Calculated properties

rev-vdW-DF2 gives an antiparallel bilayer of ZrS2 on H-MoTe2 sliding from AbA BaC to AbA CbA stacking (sites lettered from the bottom, anions in capitals, strained to a common lattice) (remark: not checked against measurements; rough, as the gap is nearly or fully closed) a change in the electrostatic potential offset (upper vacuum plateau minus lower) of -37.2 mV and a switchable 2D polarisation (half the magnitude of the change in vertical dipole per unit area) of 0.165 pC/m.
LAK on r2SCAN geometries predicts that an O atom (bonded to 1 Ga and 2 Zn; 3.95 Å from the defect) at an O vacancy (charge +2; the missing O was bonded to 2 In and 1 Ga; nearest metals In at 2.2 Å, Ga at 2.3 Å, In at 2.4 Å, In at 3.3 Å and Ga at 3.6 Å) in amorphous InGaZnO4 of low density (5.53 g/cm³) (remark: such values missed their lab check; a learned potential made the glass) has a ¹⁷O C_Q of 4.12 MHz.
dielectric-dependent range-separated hybrid r2SCAN gives Os substituting for Pt in free-standing monolayer 1T-PtSe<sub>2</sub> (remark: such values missed their lab check) a trap level E<sub>t</sub> − E<sub>v</sub> (+1/0) of 0.47 eV, a trap depth E<sub>c</sub> − E<sub>t</sub> (+1/0) of 2.00 eV, a vacuum-aligned ε(+1/0) of -5.97 eV, a trap level E<sub>t</sub> − E<sub>v</sub> (0/-1) of 1.53 eV, a trap depth E<sub>c</sub> − E<sub>t</sub> (0/-1) of 0.94 eV and a vacuum-aligned ε(0/-1) of -4.91 eV.
transition-state theory on r2SCAN+rVV10 gives the reaction Si-H* + SiMe3(NMe2) → Si-SiMe3* + HNMe2 (SiMe3(NMe2) = (dimethylamino)trimethylsilane) on Si0.5Ge0.5(100)-(2×1), with one H on each dimer atom (1.22 nm² cell, gas at 10 Pa) (remark: this method missed its lab check on sticking probabilities; one random arrangement of the alloy; with estimated vibrations) a log10 of the site-normalized net reaction rate in s⁻¹ at 150 °C, with competing channels neglected of -13.0, a log10 of the site-normalized net reaction rate in s⁻¹ at 250 °C, with competing channels neglected of -10.9, a log10 of the site-normalized net reaction rate in s⁻¹ at 350 °C, with competing channels neglected of -9.4 and a log10 of the site-normalized net reaction rate in s⁻¹ at 450 °C, with competing channels neglected of -8.4.
r2SCAN+rVV10 predicts that SiMe3Cl adsorbed on fluorinated wurtzite ZnO(10-10), with 11.9 F per nm² (coverage 0.75 per nm², reacted: split into SiC3H9 (on F) and Cl (on Zn), 1 Si-Cl bond opened) (remark: not checked against measurements; the surface is metastable, as it has a lower form; other products may be lower) has an energy change on reactive adsorption of the gas-phase molecule (negative if exothermic) of -1.53 eV.
DFT-LDA gives anatase TiO<sub>2</sub> co-doped with 1 Er substituting for Ti and 1 interstitial H per 8 formula units (lowest arrangement found, stress-free, space group P1, the ideal anatase cell's axes a ≤ b) (remark: the same calculation in r2SCAN+rVV10 missed its lab check; functionals disagree on whether it's polar; the cell is polar, so this may be a frozen ferroelectric's response) a soft-mode frequency along the a axis of 154 cm⁻¹, a soft TO mode frequency for E ∥ b of 120 cm⁻¹, a soft phonon frequency for polarization along c of 347 cm⁻¹, a relative weight of the soft mode in the phonon part of the permittivity (E ∥ a) of 0.12, a soft-mode fraction of the ionic dielectric tensor component ε<sub>ion</sub>,bb of 0.26 and a fractional soft-mode contribution to ε<sub>ion</sub> along c of 0.14.
ωB97X-D3(BJ) gives the gas-phase silylation reaction GaF<sub>3</sub> + Si<sub>2</sub>H<sub>6</sub> → Ga(SiH<sub>3</sub>)F<sub>2</sub> + SiH<sub>3</sub>F a reacting Ga-F bond length in reactant 1 of 1.73 Å, a Mayer bond order of the reacting Ga-F bond in the first reactant of 1.06, a q<sub>Hirshfeld</sub>(Ga) in the first reactant of 0.83 e, a d(Si–Si) of the reacting bond in the second reactant of 2.33 Å, an order of the reacting silicon-silicon bond in the second reactant from Mayer analysis of 0.95 and a partial atomic charge (Hirshfeld) on the reacting silicon of the second reactant of 0.2 e.
ωB97M-V//ωB97X-D3(BJ) predicts that the gas-phase dissociation TiCpCl2 → TiCl2 + Cp (remark: not checked against measurements) has a bond strength (BDE, 0 K) of 3.95 eV.
transition-state theory on RPBE with r2SCAN+rVV10's prefactor predicts that a single Ru adatom on Cu(111) with 0.25 ML In substituted into the top layer (remark: not checked against measurements; functionals disagree on its spin; the added element's arrangement is assumed; the prefactor is assumed, and may be tenfold off) has a k<sub>ex</sub> per path, adatom ↔ surface atom (T = 25 °C) of 1.0 s⁻¹, a k<sub>ex</sub> per path, adatom ↔ surface atom (T = 100 °C) of 320 s⁻¹, a k<sub>ex</sub> per path, adatom ↔ surface atom (T = 250 °C) of 220000 s⁻¹ and a k<sub>ex</sub> per path, adatom ↔ surface atom (T = 400 °C) of 8.1e+06 s⁻¹.
DD-PBE0 on HSE06 geometries gives Cu on Si's site in 4H-SiC (space group P63mc) (4H polytype, charge -1, spin 1, on the hexagonal site of Si, about C3v symmetry, nucleus: C with 3 Si at 1.82 Å and 1 Cu at 2.00 Å, 2.0 Å from the atom with the most spin) (remark: not fully relaxed) a carbon-13 contact hyperfine coupling of -3.07 MHz, a ¹³C anisotropic hyperfine parameter b (A∥ = a + 2b) of -0.44 MHz and a net unpaired spin inside the atomic Voronoi polyhedron of 0.033 electrons.
r2SCAN+rVV10 gives 6.25 cat.% La + 6.25 cat.% Y co-doped tetragonal HfO<sub>2</sub> (P42/nmc) with compensating O vacancies on 3.12% of O sites (stress-free, one quasi-random Hf28La2Y2O62 cell) (remark: this method missed its lab check; the tetragonal cell is distorted, and is tetragonal only on average) a one third of the trace of the static dielectric tensor at fixed strain of 34.1, a lowest eigenvalue of the clamped static dielectric tensor of 21.9, an intermediate principal static κ at fixed strain of 36.4 and a highest principal component of the static clamped-strain permittivity of 44.0.
DD-RSH-CAM gives magnesium at an interstitial site (Mg<sub>i</sub>) in rhombohedral LiNbO<sub>3</sub> (space group R3c, #161) (remark: the guest may have taken a host atom's site) a shortest Mg–O bond length, q = +2 of 2.04 Å and a shortest Mg–O bond length, q = +1 of 2.05 Å.
PBE0-D3(BJ) predicts that the gas-phase reaction Ca(OMe)2 → Ca(OMe) + OMe has an initial-state Ca-O bond length for the ligand that is lost of 2.023 Å, a total Wiberg-Mayer bond order to the leaving ligand of 0.35, a k<sub>rel</sub> (relaxed force constant) of the bond undergoing dissociation of 236 N/m, a Bader fragment charge of the leaving ligand before dissociation of -0.81 e and a vertical bond dissociation energy, electronic energy only of 392 kJ mol⁻¹.
harmonic transition-state theory on optB88-vdW//rev-vdW-DF2 predicts that the surface reaction MoH(ads) → Mo(ads) + H(ads) on Si-terminated t-MoSi<sub>2</sub>(112), t = tetragonal (remark: the same calculation in rev-vdW-DF2 missed its lab check on barriers; the barrier may be too low, as DFT didn't follow the whole path) has a decadic logarithm of the forward rate coefficient in s⁻¹ at 200 °C of 6.0, a decadic logarithm of the forward rate coefficient in s⁻¹ at 300 °C of 7.3, a decadic logarithm of the forward rate coefficient in s⁻¹ at 400 °C of 8.2 and a log10 of the reverse rate coefficient in s⁻¹ per surface site at 300 °C, for unit coverages of the reacting species of 6.1.
PBE0-D3(BJ)//ωB97X-D3(BJ) gives the gas-phase dissociative ionization e⁻ + InH2(NHtBu) → InH2 + NHtBu⁺ (rearranged) + 2 e⁻ (remark: not checked against measurements) an E<sub>th</sub> (thermochemical, 0 K) of 7.83 eV.
r2SCAN on r2SCAN+rVV10 geometries predicts that an F atom (bonded to Mo; F-Mo 1.85 Å; one of 2 alike) of intact adsorbed MoF6 on TiN(111), with a full layer of O in the places of the next N, and H on one O in three (coverage 1.08 per nm²) (remark: an idealized termination; may be in another magnetic state; a bond of the surface opens; a charge-transfer final state, so the main line may lie higher) has an atoms-in-molecules (AIM) charge on F with the core vacancy present and its charge counted of 0.03 e and a number of electrons gained by the adsorbate on core-hole formation from Bader analysis, which overestimates the charge transfer of 0.91.